DFT results

Within r2SCAN-L, tetragonal Pd2Ni2GeSi in P4mm is found to have a theoretical Eg of 0.0 eV. rhombohedral ZnHfO3 in R3c was studied in WC, where its mean atomic volume equals 11 Å³/atom. Within PET-OMat-S (machine-learned potential), tetragonal Zn4CuSi in P4/mmm is found to have a bulk modulus K of 69 GPa. Within GAM, tetragonal Na2CdSnTe4 in I-4 is found to have an average electron effective mass of 0.21 m_0. Within HSE06+D3, AuS2I in C2221 is found to have a theoretical Eg of 1.2 eV. MoIr in Amm2 was studied in PET-OMat-S (machine-learned potential), where its enthalpy of formation equals -0.2 eV/atom. Within DFT-PBEsol, tetragonal CaPdAgSi2 in I-4m2 is found to have a mean atomic volume of 18 Å³/atom. Within DFT-r2SCAN, triclinic Cu2InAlSeS3 in P1 is found to have a mean atomic volume of 21 Å³/atom. Within PET-MAD-S 1.6 (machine-learned potential), orthorhombic Sn2Ge2SSe2Te in Pmm2 is found to have an enthalpy of formation of -0.2 eV/atom. zircon-type scandium vanadate in I4_1/amd was studied in DFT-PBEsol, where its Hill-averaged shear modulus GH equals 47.10 GPa, its Hill-averaged Young's modulus equals 128.8 GPa, its single-crystal elastic constant C11 equals 271.3 GPa, its single-crystal elastic constant C12 equals 86.01 GPa and its single-crystal elastic constant C13 equals 109.1 GPa. Zn2GeSiN4 in I-42m was studied in DFT-r2SCAN, where its mean atomic volume equals 11 Å³/atom. Within DFT-PBEsol, hexagonal Nb4B2SnP in P-6m2 is found to have a bulk modulus K of 188 GPa. orthorhombic LaCuSe2 in Pmma (at the lattice parameters of LaCuS2) was studied in MACE-MPA-0 (machine-learned potential), where its lowest zone-centre optic mode frequency (negative when imaginary) equals -40.62 1/cm. Within DFT-PBEsol, BaLa2Ru in R3m is found to have a DOS near EF (about ±0.2 eV) of 0.729 states/eV per atom and a mean Fermi velocity ⟨vF⟩ of 2.538 10⁵ m/s. Within DFT-PBEsol, TiNb2Ru5Al2 in P4/mmm is found to have a lowest zone-centre optic mode frequency (negative when imaginary) of 67.47 1/cm, a 300 K lattice-scattering resistivity in the basal plane of 12.66 μΩ·cm, a c-axis resistivity due to electron-phonon scattering at room temperature of 29.39 μΩ·cm, a total EPC strength λ of 0.325 and an electronic mean free path at room temperature of 14.73 nm. monoclinic Cd3ZnO4 in Pm (applied [001]–[010] shear of +5.4%) was studied in DFT-PBEsol, where its strain-induced change in total energy equals 2.523 meV per atom and its shear stress component equals 1.019 GPa. Measurements on unstrained SnO2 (rutile, P42/mnm) find a highest zone-centre phonon of 782 cm⁻¹ (single crystal, B2g). rutile tin dioxide in P4_2/mnm (under uniaxial strain of +1.6% in the [110] direction, other dimensions fixed) was studied in AM05 (remark: without LO-TO splitting), where its highest Γ-point phonon frequency equals 712 1/cm. Within DFT-HSE06, orthorhombic BaAg2SiSe4 in I222 is found to have a mean atomic volume of 27 Å³/atom. orthorhombic TiMo in Cmm2 was studied in PET-OMAD-S (machine-learned potential), where its mean atomic volume equals 16 Å³/atom. Within r2SCAN+rVV10, GeBiSe3 in P-31m is found to have a hole conductivity effective mass (directional harmonic mean) of 0.405 m_0. Within DFT-r2SCAN, tetragonal Cu6TaVSe8 in P-4m2 is found to have an enthalpy of formation of -0.6 eV/atom. Within BLYP+D3(BJ), tetragonal K4Li4SeSTe2 in I4mm is found to have a maximum phonon frequency at Γ (simulation cell) of 434.5 1/cm. Within DFT-PBEsol, tetragonal AlB2N2P in I-4m2 (at a pressure of 20 GPa) is found to have a mean atomic volume of 9 Å³/atom. monoclinic B2Cl3I3 in Pm was studied in DFT (LDA), where its mean atomic volume equals 30 Å³/atom.